Computed values

| Compound | Theory | Remark | VBO (film relative to the substrate) [eV] | CBO (film relative to the substrate) [eV] |
|---|---|---|---|---|
| R-3m RbTbSe2(10-14) on P63/mmc MnTe(10-12) | r2SCAN+rVV10 with HSE06 band edges | 4f levels left out | -1.41 | 0.0632 |